Calculated properties

| Crystal | Space group | System | Functional | Largest spin moment on one atom [μB] |
|---|---|---|---|---|
| SnEuSeTe | R-3m, No. 166 | - | TASK | 6.600 |
| rubidium hexafluoroiridate(V) (RbIrF6) | R-3m, No. 166 | - | DFT-LDA | 1.219 |
| sodium rhodium fluoride (NaRhF6) | R-3, No. 148 | biaxial ε_∥ = -2.4%, (0001) plane | HSE | 1.363 |
| CrBa2SbO6 | Fm-3m, No. 225 | - | HSE | 2.621 |